Simulation summary

DFT-r2SCAN run on Mg7Ag (P4/mmm, no. 123) finished: computed E_g = 0.00 eV
DFT-r2SCAN run on Li4Os2O7 (P-1) finished: computed E_g^dir = 1.20 eV